First-principles data

compound, symmetry, system, functional, remark, result
nickel disilicide, "Fm-3m, no. 225", "ε_[001] = -1.2%, uniaxial", LAK, -, "density of states within about 0.2 eV of the Fermi level 0.271 states/eV per atom; mean Fermi velocity 6.655 10⁵ m/s; energy relative to the unstrained cell 0.379 meV/atom; uniaxial stress, positive in tension -0.986 GPa"
Nb2CN, "Imm2, no. 44", (010) in-plane biaxial strain of +3%, DFT-PBEsol, -, density of states within about 0.2 eV of the Fermi level 0.553 states/eV per atom; mean Fermi velocity 3.255 10⁵ m/s
Ga5Co2Ru3, "R-3m, no. 166", "(0001) in-plane biaxial strain of +3%, no out-of-plane cell relaxation", DFT-PBEsol, doubtful, density of states within about 0.2 eV of the Fermi level 0.660 states/eV per atom
NiPt3GeSi3, "Pm, no. 6", at p = 7.5 GPa, DFT-PBE, -, density of states within about 0.2 eV of the Fermi level 0.264 states/eV per atom
FeCo3, "Pm-3m, no. 221", -, LDA (VWN), -, density of states within about 0.2 eV of the Fermi level 1.204 states/eV per atom; mean Fermi velocity 3.023 10⁵ m/s; spin polarisation near the Fermi level -55.37 %; largest spin moment on one atom 2.549 μB
PbSnO2Se, I4mm, on the lattice of PbSnO2S, DFT-PBEsol, -, density of states within about 0.2 eV of the Fermi level 0.372 states/eV per atom
IrMoO5, Amm2, +1.5% biaxial strain in the (001) plane, DFT-PBE, -, "density of states within about 0.2 eV of the Fermi level 0.302 states/eV per atom; mean in-plane stress, positive in tension 7.272 GPa"
Mo2TiNbN4, Pmmm, -, AM05, -, density of states within about 0.2 eV of the Fermi level 0.589 states/eV per atom
Hf2Ti2C3N, R-3m, -1.5% uniaxial strain along [0001], DFT-PBE, -, "density of states within about 0.2 eV of the Fermi level 0.150 states/eV per atom; energy relative to the unstrained cell 3.577 meV/atom; uniaxial stress, positive in tension -6.699 GPa"
WOS, "Cmmm, no. 65", "ε_[100] = +2%, uniaxial", LAK, -, density of states within about 0.2 eV of the Fermi level 0.310 states/eV per atom
W3TiCN3, "P3m1, no. 156", -, WC, -, density of states within about 0.2 eV of the Fermi level 0.441 states/eV per atom
Ti3TaSi4, "Pmmm, no. 47", (001) in-plane biaxial strain of -0.8%, DFT-r2SCAN, -, "density of states within about 0.2 eV of the Fermi level 0.561 states/eV per atom; energy relative to the unstrained cell 1.099 meV/atom; mean in-plane stress, positive in tension -1.409 GPa"
TiNbN, "Pmn21, no. 31", -, DFT-r2SCAN, -, density of states within about 0.2 eV of the Fermi level 0.358 states/eV per atom
TiP, P63/mmc, on the lattice of TiAs, RPBE, -, density of states within about 0.2 eV of the Fermi level 0.489 states/eV per atom
NbNiSi, F-43m, -, AM05, -, density of states within about 0.2 eV of the Fermi level 0.927 states/eV per atom; mean Fermi velocity 3.157 10⁵ m/s; shear modulus (Hill average) 79.39 GPa; Young's modulus (Hill average) 209.4 GPa; elastic constant C11 294.5 GPa; elastic constant C12 141.3 GPa
Co7Fe, "Cmm2, no. 35", "ε_[010] = -2%, uniaxial", DFT-PBE, -, "density of states within about 0.2 eV of the Fermi level 0.871 states/eV per atom; spin polarisation near the Fermi level -63.28 %; largest spin moment on one atom 2.525 μB; energy relative to the unstrained cell 4.774 meV/atom; uniaxial stress, positive in tension -7.028 GPa"
Ge2STe, "P4/nmm, no. 129", at p = 3 GPa, DFT (LDA), doubtful, density of states within about 0.2 eV of the Fermi level 0.069 states/eV per atom
AlWCO, P3m1, -, WC, -, density of states within about 0.2 eV of the Fermi level 0.431 states/eV per atom; mean Fermi velocity 3.288 10⁵ m/s
Sn3Cd3Ba2Li2, "Cm, no. 8", -, DFT-PBEsol, -, density of states within about 0.2 eV of the Fermi level 0.463 states/eV per atom
NbWSi4, "Cmmm, no. 65", -, DFT-PBE, -, density of states within about 0.2 eV of the Fermi level 0.261 states/eV per atom
CdCuO2, R3m, +0.5% uniaxial strain along [0001], DFT-PBE, -, density of states within about 0.2 eV of the Fermi level 0.800 states/eV per atom; mean Fermi velocity 1.829 10⁵ m/s; spin polarisation near the Fermi level -33.13 %; largest spin moment on one atom 0.291 μB; energy relative to the unstrained cell 0.133 meV/atom
Pb4C3Ge, "R3m, no. 160", -, DFT-r2SCAN, -, density of states within about 0.2 eV of the Fermi level 0.180 states/eV per atom
InAl5, P2/m, -, DFT-PBE, "doubtful: the k-mesh, or the interpolation on it, may be too coarse", density of states within about 0.2 eV of the Fermi level 0.367 states/eV per atom
CaAg, Cmcm, -, TPSS, -, density of states within about 0.2 eV of the Fermi level 0.582 states/eV per atom; mean Fermi velocity 5.636 10⁵ m/s
SnGe, "R-3m, no. 166", (0001) in-plane biaxial strain of +1%, DFT-PBEsol, -, "density of states within about 0.2 eV of the Fermi level 0.189 states/eV per atom; mean Fermi velocity 5.214 10⁵ m/s; energy relative to the unstrained cell 1.559 meV/atom; mean in-plane stress, positive in tension 0.898 GPa"
MoRuN2, "R-3m, no. 166", at p = 6 GPa, DFT (LDA), -, density of states within about 0.2 eV of the Fermi level 0.659 states/eV per atom; mean Fermi velocity 4.832 10⁵ m/s
LaIn3, Pm-3m, -, DFT-PBEsol, doubtful, density of states within about 0.2 eV of the Fermi level 0.525 states/eV per atom; mean Fermi velocity 5.814 10⁵ m/s
TaIr6GeSi, "P-6, no. 174", -, DFT-PBEsol, -, density of states within about 0.2 eV of the Fermi level 0.671 states/eV per atom
TaW3Si5, "Cm, no. 8", -, rev-vdW-DF2, -, density of states within about 0.2 eV of the Fermi level 0.380 states/eV per atom
B2 cobalt aluminide, "Pm-3m, no. 221", -, DFT-PBE, -, density of states within about 0.2 eV of the Fermi level 0.434 states/eV per atom; mean Fermi velocity 3.111 10⁵ m/s
WNbS4, "P-6m2, no. 187", "(0001) in-plane biaxial strain of +3%, no out-of-plane cell relaxation", optB86b-vdW, -, density of states within about 0.2 eV of the Fermi level 0.465 states/eV per atom
SnAlCu, "I4mm, no. 107", -, WC, -, density of states within about 0.2 eV of the Fermi level 0.372 states/eV per atom; mean Fermi velocity 11.58 10⁵ m/s